Calculated properties

r²SCAN-D4//ωB97X-D3(BJ) run on gaseous TaEtCl3, name: trichloro(ethyl)tantalum (remark: not checked against measurements; a ground state's spin is unsure) finished: adiabatic electron affinity E_ea = 1.28 eV, anion VDE = 1.73 eV
PBE0-D3(BJ)//ωB97X-D3(BJ) run on gaseous H2SO4, name: sulfuric acid (remark: not checked against measurements) finished: adiabatic electron affinity for forming the anion as weakly bound fragments = 1.85 eV, anion vertical detachment energy (anion consists of loosely bound fragments) = 4.17 eV
PBE0-D3(BJ)//ωB97X-D3(BJ) run on gaseous SbH2(SiH3), name: dihydrido(silyl)antimony (remark: not checked against measurements; the ion is at best metastable) finished: adiabatic electron affinity E_ea = -0.02 eV, anion VDE = 0.92 eV
B2GP-PLYP-D3(BJ)//ωB97X-D3(BJ) run on gaseous Ir(acac), name: (acetylacetonato)iridium (remark: not checked against measurements; a ground state's spin is unsure) finished: adiabatic electron affinity E_ea = 0.63 eV